Computed values

Crystal	Space group	Case	Method	¹³C hyperfine A-tensor eigenvalue closest to zero [MHz]	Middle principal component of the carbon-13 HFC tensor (ordered by magnitude) [MHz]	A(¹³C) principal value (largest in magnitude) [MHz]	Core contribution to A_iso(¹³C) [MHz]
4H-silicon carbide	-	B incorporated on the Si sublattice, 4H polytype, charge 0, spin 1/2, on the hexagonal site of Si, about Cs symmetry, nucleus: C with 1 B at 1.66 Å and 3 Si at 1.90 to 1.92 Å, 3.14 Å from the atom with the most spin	HSE06	3.48	4.05	15.1	-3.85
C	Fd-3m	interstitial C next to interstitial C, charge +1, spin 1/2, about C2h symmetry, nucleus: C with 4 C at 1.41 to 1.56 Å, 3.25 Å from the atom with the most spin, mean of 2 alike	HSE06	12.2	12.3	20.7	-2.51